DFT results

the gas-phase dissociation nHexNH2⁺ → CH3CH2CH2CH2CH2CH2NH⁺ (rearranged) + H (parent molecule: hexylamine) was studied in ωB97M-V//ωB97X-D3(BJ) (remark: not checked against measurements), where its dissociation energy at 0 K equals 0.76 eV.
a polar o-phase (Pca21) HfO₂ (111) film with 5 layers of metal ions and vacuum on both sides (polar c axis, -3% in-plane biaxial strain, 1 OH⁻ on the P+ face and 1 H⁺ on the P− face per 42 Å²) was studied in PBEsol on r2SCAN+rVV10 geometries (remark: not checked against measurements; rough, as the bare film leaves this phase), where its energy of reaction of the pristine film with H₂O, per charge pair formed on its faces (negative if exothermic) equals -1.736 eV.